Computed values

We ran r2SCAN on MoSi3 (space group I4/mmm) and found that its density is 4.88 g/cm^3, its energy relative to competing phases is 389 meV/atom, its crystal binding energy relative to isolated atoms is 4.87 eV/atom and its electronic density of states at the Fermi level N(E$_{F}$) is 0.25 per eV per atom. When WNi$_{3}$P$_{5}$ (tungsten nickel phosphide) (space group Pm) is calculated with r2SCAN+rVV10, the volume per atom is 13 Å³/atom. When the La-V-Mn compound LaVMn$_{2}$ (space group P2/c) is calculated with r2SCAN, the density is 6.08 g/cm^3, the energy relative to competing phases is 32 meV/atom, the crystal binding energy relative to isolated atoms is 3.85 eV/atom and the electronic density of states at the Fermi level N(E$_{F}$) is 0.51 per eV per atom. We ran r2SCAN on Sr$_{3}$MnO$_{4}$ (strontium manganese oxide) (space group Pmn2$_{1}$) and found that its highest magnetic moment on any atom is 3.83 μ_B, its spontaneous magnetization is 0.00 T and its energy by which FM order is favored over the best competing order is -136 meV per magnetic atom. When CuV$_{4}$O$_{11}$ (copper vanadium oxide) (space group Cm) is calculated with r2SCAN+U (remark: the magnetic order is undecided), the net spin moment is 0.1 μ_B/atom. When Ba$_{2}$Fe$_{3}$Co$_{5}$Sn$_{6}$Sb$_{18}$ (space group R-3) is calculated with a learned potential, on a structure that the potential relaxed and DFT didn't, the equilibrium volume V$_{0}$ from ML force field relaxation only (no DFT relaxation) is 22.63 Å³/atom, the MLIP formation energy (MLIP-relaxed structure, no DFT relaxation) is -0.257 eV/atom and the machine-learned force field energy above the hull of competing phases (MLFF-optimised geometry, not optimised by DFT) is 31 meV/atom. We ran HSE06 on Bi$_{2}$Fe$_{2}$O$_{7}$ (bismuth iron oxide) (space group Ima2) and found that its theoretical E$_{g}$ is 0.7 eV. When Ge$_{2}$NbO$_{6}$ (space group P2$_{1}$/c) is calculated with r2SCAN, the net spin moment is 0.0 μ_B/atom. When TiVN$_{2}$ (titanium vanadium nitride) (space group R-3m) (double counting: following, bands: r2scan, kelvin: 600) is calculated with r2SCAN+DMFT at 600 K, paramagnetic, the E$_{g}$ (DMFT, paramagnetic) is 0.0 eV. We ran r2SCAN on Ti3WN6 (space group Cm) and found that its heat of formation is -1.3 eV/atom. When LaPd$_{2}$VO$_{6}$ (lanthanum palladium vanadium oxide) (space group P-1) is calculated with r2SCAN, the density is 5.78 g/cm^3, the energy relative to competing phases is 94 meV/atom, the crystal binding energy relative to isolated atoms is 5.50 eV/atom and the electronic density of states at the Fermi level N(E$_{F}$) is 0.05 per eV per atom. We ran r2SCAN+U+rVV10 on Mg$_{2}$MnSnO$_{6}$ (magnesium manganese tin oxide) (space group R3) and found that its volume per atom is 10 Å³/atom.